Simulation summary

When a neutral aluminum-on-indium antisite (next to 4 P) in ordered In0.75Al0.25P0.75Sb0.25 [Pm, monoclinic] (32-atom simulation cell, with respect to the elemental phases) is calculated with r²SCAN+D4, the E_form is -0.25 eV.

When a neutral P interstitial in In3P2Sb [P3m1] (48-atom cell, from the pure elements) is calculated with r²SCAN+D4, the E_form is 2.72 eV.

We ran r²SCAN+D3(BJ) on a neutral indium vacancy defect (site 5 of 6) in ordered Sc0.125In0.75Ga0.125N [Pm, monoclinic] (32-atom simulation cell, with respect to the elemental phases) (remark: doubtful: it includes the strain energy of another functional's geometry) and found that its E_form is 6.66 eV.

We ran DFT-PBEsol on a neutral strontium vacancy defect in SrAgVO4 [P21/m, monoclinic] (28-atom simulation cell, with respect to the elemental phases) and found that its E_form is 7.79 eV.

We ran WC on a neutral La vacancy (site 2 of 2) in La2GeMoO8 [I-4] (24-atom cell, from the pure elements) (remark: doubtful: it includes the strain energy of another functional's geometry) and found that its E_form is 13.67 eV.

When a neutral ruthenium-on-scandium antisite in ScZrRu2 [Fm-3m, cubic] (32-atom simulation cell, with respect to the elemental phases) is calculated with DFT (r2SCAN), the E_form is 2.42 eV.

We ran MACE-MPA-0 (machine-learned potential) on a neutral platinum interstitial in Pt2BiSb [P-6m2, hexagonal] (32-atom simulation cell, with respect to the elemental phases) and found that its E_form is 0.74 eV.

When a neutral bismuth vacancy defect in SrBi2O6 [P-31m, trigonal] (27-atom simulation cell, with respect to the elemental phases) is calculated with WC (remark: doubtful: it includes the strain energy of another functional's geometry), the E_form is 7.56 eV.

We ran vdW-DF2 on a neutral sulfur vacancy defect in HfAg3S4 [P-43m, cubic] (32-atom simulation cell, with respect to the elemental phases) (remark: doubtful: it includes the strain energy of another functional's geometry) and found that its E_form is 1.63 eV.

When a neutral strontium-on-magnesium antisite (site 2 of 3) in SrCa2Mg9 [R-3m, rhombohedral] (48-atom simulation cell, with respect to the elemental phases) is calculated with DFT-PBEsol, the E_form is 0.67 eV.

When a neutral gold vacancy defect in ordered Ba0.75Sr0.25Au [Im-3m, cubic] (32-atom simulation cell, with respect to the elemental phases) is calculated with DFT-PBEsol, the E_form is 1.11 eV.

We ran hybrid DFT (HSE06) on a neutral zirconium-on-barium antisite (site 2 of 2) in Ba3Zr2TaO9 [P-3m1, trigonal] (30-atom simulation cell, with respect to the elemental phases) (remark: doubtful: it includes the strain energy of another functional's geometry) and found that its E_form is 3.94 eV.

When a neutral cadmium interstitial in ordered CdSe0.5Te0.5 [Cm, monoclinic] (32-atom simulation cell, with respect to the elemental phases) is calculated with PET-MAD-S 1.6 (machine-learned potential), the E_form is 1.50 eV.

We ran DFT-PBEsol on a neutral copper-on-silver antisite in AgCu4In [F-43m, cubic] (24-atom simulation cell, with respect to the elemental phases) and found that its E_form is 0.36 eV.

When a neutral magnesium vacancy defect (next to 4 S) in ordered Mg0.5Cd0.5S0.75Se0.25 [Cm, monoclinic] (32-atom simulation cell, with respect to the elemental phases) is calculated with hybrid DFT (HSE06) (remark: doubtful: it includes the strain energy of another functional's geometry), the E_form is 6.40 eV.

When neutral argon at an interstitial site in KNaTeBr6 [P312, trigonal] (27-atom simulation cell, with respect to the elemental phases) is calculated with DFT (r2SCAN), the E_form is 0.35 eV.

We ran DFT-PBEsol on a neutral nitrogen vacancy defect (site 14 of 16) in ordered Si1.25Ge1.75N4 [P1, triclinic] (28-atom simulation cell, with respect to the elemental phases) and found that its E_form is 3.63 eV.

When a neutral In-on-Cu antisite in CaCuIn4 [P21/m] (24-atom cell, from the pure elements) is calculated with hybrid DFT (HSE06) (remark: doubtful: it includes the strain energy of another functional's geometry), the E_form is 1.38 eV.

When a neutral tin vacancy defect in Ag6SnSb [P4/mmm, tetragonal] (32-atom simulation cell, with respect to the elemental phases) is calculated with DFT-PBEsol (remark: doubtful), the E_form is 1.20 eV.

When a neutral Ag vacancy in Pd5Ag2Te [I4mm] (32-atom cell, from the pure elements) is calculated with hybrid DFT (HSE06) (remark: doubtful: it includes the strain energy of another functional's geometry), the E_form is 0.87 eV.

When a neutral Cu interstitial in Cd4Zn3S5Te2 [R3m] (42-atom cell, from the pure elements) is calculated with DFT (r2SCAN), the E_form is 1.89 eV.

We ran DFT (r2SCAN) on a neutral lanthanum vacancy defect (next to 2 C and 4 Se) in La4CSe3 [P2/c, monoclinic] (32-atom simulation cell, with respect to the elemental phases) and found that its E_form is 2.93 eV.

We ran BLYP on a neutral tin vacancy defect (site 1 of 2) in SnSi6 [Cm, monoclinic] (42-atom cell, Sn-rich growth conditions) (remark: doubtful: it includes the strain energy of another functional's geometry) and found that its E_form is 0.64 eV.

We ran DFT (LDA) on a neutral calcium-on-barium antisite (site 1 of 3) in ordered Ba0.75Ca0.25 [C2/m, monoclinic] (32-atom cell, Ba-rich growth conditions) (remark: doubtful: it includes the strain energy of another functional's geometry) and found that its E_form is -0.47 eV.

We ran DFT-PBEsol on a neutral arsenic vacancy defect (next to 1 As, 2 Au and 1 Ni) in NiAu3As8 [R-3, rhombohedral] (24-atom simulation cell, with respect to the elemental phases) and found that its E_form is 1.45 eV.

When a neutral gold vacancy defect (10-fold site) in CaPd4Au8 [C2/m, monoclinic] (26-atom simulation cell, with respect to the elemental phases) is calculated with r²SCAN+SOC (remark: doubtful: it includes the strain energy of another functional's geometry), the E_form is 1.10 eV.

We ran r²SCAN+SOC on a neutral hafnium vacancy defect (site 4 of 6) in Hf6TiC5N2 [Cm, monoclinic] (42-atom simulation cell, with respect to the elemental phases) (remark: doubtful: it includes the strain energy of another functional's geometry) and found that its E_form is 8.85 eV.

We ran rev-vdW-DF2 on neutral hydrogen at an interstitial site in Ba2Au4GaGe3 [P-4m2, tetragonal] (30-atom simulation cell, with respect to the elemental phases) (remark: doubtful: it includes the strain energy of another functional's geometry) and found that its E_form is 0.30 eV.

When a neutral silicon-on-titanium antisite (site 3 of 3) in ordered Hf0.5Ti1.5SiC3 [P3m1, trigonal] (48-atom simulation cell, with respect to the elemental phases) is calculated with DFT (r2SCAN), the E_form is 0.75 eV.

We ran DFT (r2SCAN) on a neutral Pb-on-Hg antisite in Pb2HgS2I2 [C2/m] (35-atom cell, from the pure elements) (remark: doubtful: it includes the strain energy of another functional's geometry) and found that its E_form is -0.10 eV.

When a neutral tellurium-on-selenium antisite (site 3 of 3) in ordered HfSSe0.6Te0.4 [Cm, monoclinic] (30-atom simulation cell, with respect to the elemental phases) is calculated with optB88-vdW (remark: doubtful: it includes the strain energy of another functional's geometry), the E_form is 0.97 eV.

We ran hybrid DFT (HSE06) on a neutral rhodium vacancy defect (next to 6 Mo and 6 Rh) in MoRh2 [Cmcm, orthorhombic] (36-atom cell, Rh-rich growth conditions) (remark: doubtful: it includes the strain energy of another functional's geometry) and found that its E_form is 3.07 eV.